formula  space group  method  result
orthorhombic C₆H₄INS₂  P2₁2₁2₁  r2SCAN+rVV10  calculated minimum vertical gap between the valence and conduction bands 1.26 eV; calculated band-gap energy (incl. SOC) 1.07 eV
MnNiCu2  I4/mmm  r2SCAN meta-GGA  unsigned quadrupole coupling constant (QCC) of Ni 16.0 MHz; highest pure quadrupole resonance frequency of nickel 8.01 MHz; zz component of the Cu electric-field-gradient tensor in its principal axis system -1.25 ×10²¹ V/m²; asymmetry parameter η of the Cu EFG tensor 0.00; unsigned quadrupole coupling constant (QCC) of Cu 6.63 MHz; highest pure quadrupole resonance frequency of copper 3.31 MHz
cubic ordered Hf₀.₂₅Ti₀.₇₅C  Pm3̄m  r2SCAN meta-GGA  elastic constant C11 519 GPa; elastic constant C12 121 GPa; elastic constant C44 183 GPa
triclinic Ag₂Zn₂F₇  P1̄  HSE06 hybrid DFT  calculated energy band gap 0.83 eV
trigonal Y₄CNS₂  P3̄m1  r2SCAN meta-GGA  zz component of the C electric-field-gradient tensor in its principal axis system 0.56 ×10²¹ V/m²; asymmetry parameter η of the C EFG tensor 0.00; zz component of the N electric-field-gradient tensor in its principal axis system -0.06 ×10²¹ V/m²; asymmetry parameter η of the N EFG tensor 0.00; unsigned quadrupole coupling constant (QCC) of N 0.028 MHz; highest pure quadrupole resonance frequency of nitrogen 0.021 MHz
Cm4SiS3  I4/mmm  r2SCAN meta-GGA  spin-orbit-corrected formation energy per atom -1.809 eV/atom; DOS at the Fermi level (SOC included) 0.37 per eV per atom
monoclinic ScPt₂Ga₂  P2₁/m  r2SCAN meta-GGA  average Sc Bader charge 1.70 e; average Pt Bader charge -1.36 e; average Ga Bader charge 0.51 e
tetragonal CsSrBrCl₂  P4/mmm  r2SCAN+rVV10  me* (DOS) 0.40 m₀; NC (300 K) 6.3e+18 cm^-3; energy separation to the next conduction band 0.65 eV; effective hole mass 2.5 m₀; hole DOS effective mass 5.6 m₀; valence band effective density of states Nv at room temperature 3.3e+20 cm^-3
monoclinic FeNi₂Pt₈  C2/m  r2SCAN meta-GGA  DOS at the Fermi level (SOC included) 0.89 per eV per atom; SOC-corrected cohesive energy 5.13 eV/atom
monoclinic Nb₂CuSi₂  C2/m  r2SCAN meta-GGA  compression modulus 197 GPa
Sc2Cu4Be3  Fmmm  r2SCAN meta-GGA  ρ × λ (worst axis) 13.6 ×10⁻¹⁶ Ω m²
Cs2KNpF6  R-3m  r2SCAN+U  nearest-neighbour bond length d(Np–F) 2.30 Å; nearest-neighbour bond length d(K–F) 2.55 Å; nearest-neighbour bond length d(Cs–F) 3.21 Å
tetragonal Mg₂Rh₅ZnAs₂  P4/mbm  r2SCAN meta-GGA  R at λ = 450 nm 46 %; R at λ = 550 nm 54 %; R at λ = 633 nm 57 %; R at λ = 650 nm 57 %
orthorhombic Rh₃Au₂Bi₈  Cmmm  r2SCAN+rVV10  bare plasma frequency ωpl 4.03 eV; Fermi-surface rms average of vF 5.36 ×10⁵ m/s; product of electrical resistivity ρ and carrier mean free path λ 18.0 ×10⁻¹⁶ Ω m²; min. plasma freq. 3.73 eV; plasma frequency along the direction where it is highest 4.26 eV; product of resistivity and electron mean free path along the most favourable axis 17.3 ×10⁻¹⁶ Ω m²
tetragonal Ca₃EuCl₄F₄  P4mm  r2SCAN meta-GGA  saturation magnetization 0.38 T
orthorhombic Sc₄PtGeO  Cmcm  r2SCAN meta-GGA  lightness in the CIE L*a*b* color space 74; a* value -2; yellowness (b*) 4; C* 5
Y3Nb2Al9  Immm  r2SCAN meta-GGA  average volume per atom 19.8 Å³/atom
tetragonal Y₂CdGe₂  P4/mbm  r2SCAN meta-GGA  interband ε2 at 0.5 eV 23; interband ε2 at 0.75 eV 20; interband ε2 at 1 eV 19; interband ε2 at 1.25 eV 20; interband ε2 at 1.5 eV 19; interband ε2 at 2 eV 20
tetragonal Ag₂ZrAl  P4mm  r2SCAN meta-GGA  compression modulus 108 GPa
tetragonal Cs₂OsOCl₅  I4mm  r2SCAN+rVV10  convex hull distance ΔE_hull 37 meV/atom; cohesive energy 3.70 eV/atom; ρ_calc 4.28 g/cm^3; spin-orbit-corrected formation energy per atom -1.537 eV/atom
tetragonal K₂CoNpO₆  I4/mmm  r2SCAN+U  K 3p PDOS per atom integrated over occupied states 6.0; barycentre of the filled part of the K 3p band referenced to the valence band edge Ev -12.09 eV; Co 3d PDOS per atom integrated over occupied states 6.7; barycentre of the filled part of the Co 3d band referenced to the valence band edge Ev -4.85 eV; Np 6d PDOS per atom integrated over occupied states 1.7; barycentre of the filled part of the Np 6d band referenced to the valence band edge Ev -3.67 eV
MnIn2IO8  Cmmm  HSE06 hybrid DFT  calculated energy band gap 2.45 eV
trigonal Cs₂GdTmS₄  P3̄m1  r2SCAN+rVV10  average volume per atom 28.4 Å³/atom
orthorhombic AlTa₄Te₆Se₂  Imm2  r2SCAN+rVV10  effective mass of holes in the b direction 1.8 m₀; hole effective mass along the c axis 4.6 m₀; hole effective mass along a 12 m₀